At the r2SCAN level, Mg substituting for Sc (next to 9 Ag and 1 Au) in Sc2AuAg3 in P4mm (1 in 8) shows an a-axis length of 3.526 Å, a length of lattice vector c of 8.884 Å, an average distance from the dopant site to its 10 nearest neighbors of 2.898 Å and a ΔV_atom/V_atom of -0.398 %.
At the HSE06 level, the Sc3RuAl3Sn2(10-10) surface in #189 (6.0 Å film) shows a calculated bandgap energy of 0.00 eV.
At the HSE06 level, the (010) surface of NbVO5 in P21/m (5.5 Å film) shows a calculated smallest direct gap of 3.967 eV.
According to MACE-MPA-0 (machine-learned potential), Sr2Cu in #62 (remark: without LO-TO splitting) has a top zone-centre optical mode of 165 cm⁻¹.
According to r2SCAN, a neutral nitrogen vacancy defect (v_N) (next to 6 Nb) in Nb5WC2N4 in #44 (24-atom cell, from the pure elements) has an E_f of 4.11 eV.
According to r²SCAN+rVV10, a 2D slab of WSnS2Te2 in #8 (2 layers) has a calculated bandgap energy of 0.00 eV.
According to MACE-MPA-0 (machine-learned potential), the (110) surface of HfTiMoNi in F-43m (8.8 Å film) has a surface energy per unit area of 1.94 J/m2.
According to PBEsol+DMFT, a substitutional oxygen impurity at the fluorine site (O_F) (site 1 of 3) in CuZnF5 in #15 (1 in 20) (remark: not the ground state) has a max. long-lived d moment (PM state) of 1.818 Bohr magnetons and a maximum short-time (τ = 0) d-shell moment of 1.861 Bohr magnetons.
At the HSE06 level, the (11-20) surface of NaLuSe2 in R-3m (10.0 Å film) shows an electron affinity χ of 2.62 eV.
According to PBEsol, the Ru(0001) surface in #166 (10.7 Å film) has a surface energy per unit area of 2.88 J/m2.
According to rVV10, HfTaNb in #107 has a calculated bandgap energy of 0.00 eV.
At the WC level, the (110) surface of Hf3Zn2 in P4/mmm (6.8 Å film) (remark: doubtful: it includes the strain energy of another functional's geometry) shows a surface energy per unit area of 2.13 J/m2.
According to r2SCAN, a substitutional cobalt impurity at the gold site (Co_Au) in Pd9Au2Ag in #123 (1 in 4) has a mean density of states in a window of roughly ±0.4 eV centred on E_F of 0.958 states/eV per atom, a spin polarization near the Fermi level of -17.89 % and a highest spin moment of any atom of 2.422 Bohr magnetons.
According to PET-OMat-S (machine-learned potential), Ti2Ru4PtAl3 in #160 has an elastic stiffness constant C44 of 113.2 GPa, a Poisson's ratio (Voigt–Reuss–Hill average) of 0.276, a v_L (polycrystal) of 6.167 km s⁻¹, a transverse sound velocity v_t of the polycrystalline aggregate of 3.430 km s⁻¹ and an elastic Debye temperature θ_D of 470.7 K.
According to rMS-RPBEl, the Al5P2Sb3(11-20) surface in #160 (8.3 Å film) (remark: doubtful: it includes the strain energy of another functional's geometry) has a surface energy per unit area of 0.49 J/m2.
At the BLYP level, the Rh2Pd(100) surface in #139 (8.1 Å film) shows an E_vac − E_F of 4.46 eV.
According to r2SCAN, the (11-20) surface of LiNbO2 in R3m (5.8 Å film) has a calculated bandgap energy of 0.27 eV.
At the PET-OMAD-S (machine-learned potential) level, Ta4Mo2Zn3Ga in #38 shows an elastic Debye temperature θ_D of 348.1 K.
According to PBEsol, the MgScGa(110) surface in #216 (9.0 Å film) has a surface energy per unit area of 1.14 J/m2.
According to r²SCAN+SOC, a substitutional zirconium impurity (Zr_Cr) (12-fold site) in delta-Cr (1 in 32) (remark: doubtful: it includes the strain energy of another functional's geometry) has an energy of substitution of 2.49 eV.
According to DD-r²SCANH, a substitutional nickel impurity at the silver site (Ni_Ag) in RbAgZnSe2 in #12 (1 in 6) has a calculated highest occupied to lowest unoccupied eigenvalue gap of 2.999 eV, a net μ_spin per cell of 1 Bohr magnetons and a highest spin moment of any atom of 0.994 Bohr magnetons.
According to DD-PBE0, a substitutional gold impurity at the magnesium site (Au_Mg) (site 1 of 3) in Mg3ZnO4 in #8 (1 in 12) (remark: doubtful) has a calculated maximum gap around the Fermi energy of 2.485 eV.
According to r2SCAN, the Ba2Zn(101) surface in #140 (8.2 Å film) has an E_vac − E_F of 2.44 eV.
At the r2SCAN level, the α-Ti(10-11) surface in #194 (19.8 Å film) shows a surface energy per unit area of 2.13 J/m2. Experiment gives Ti (P63/mmc) a mean surface energy of 1.7 J/m².
According to r2SCAN, Mg4In4Sn in #139 has a mean atomic volume of 23.5 A^3/atom.
According to PET-OMAD-S+D3(BJ) (machine-learned potential), Mg4Hg6Te3S5Se2 in #5 has a highest Γ-point phonon frequency of the simulation cell of 360.2 cm⁻¹ and a mixing enthalpy with respect to I-4m2 Mg2Hg3S4Se and I-4m2 Mg2Hg3Te4Se of 21.95 meV per atom.
At the PBEsol level, a 2D slab of In4S2Se3Te (remark: doubtful) shows an electron affinity χ of 5.54 eV.
According to PET-OMAD-S (machine-learned potential), Zr3Hf2TiGe2P in #38 has a transverse sound velocity v_t of the polycrystalline aggregate of 2.903 km s⁻¹ and an elastic Debye temperature θ_D of 364.9 K.
At the r²SCAN+SOC level, a substitutional tin impurity at the indium site (Sn_In) (site 5 of 5) in In5Al2N3As4 in #160 (1 in 15) (remark: doubtful: it includes the strain energy of another functional's geometry) shows an energy of substitution of 0.40 eV.
According to r²SCAN+SOC, the CdZnS2(100) surface in #115 (9.8 Å film) (remark: doubtful: it includes the strain energy of another functional's geometry) has a surface energy per unit area of 0.49 J/m2.
At the HSE06 level, a neutral titanium vacancy defect (v_Ti) in a sheet of ZrTi2SnSe8 (24-atom cell) shows an electron affinity χ of 5.42 eV.
At the N12 level, Sc2CrF8 in #12 shows a net magnetization of 0.36 μB/atom.